First-principles data

Task: estimate the DFT-r2SCAN result for TlYMo2O8 (P-3m1).
Answer: Tl 6s electron count per atom (filled states) 1.9, DOS-weighted average of E − E<sub>VBM</sub> over occupied Tl 6s states -1.88 eV, Tl 6p electron count per atom (filled states) 0.4, DOS-weighted average of E − E<sub>VBM</sub> over occupied Tl 6p states -2.39 eV, Y 4d electron count per atom (filled states) 1.1 and DOS-weighted average of E − E<sub>VBM</sub> over occupied Y 4d states -2.73 eV